According to HISS, HfAuAg2 (I4/mmm) has a calculated E_gap of 0.00 eV.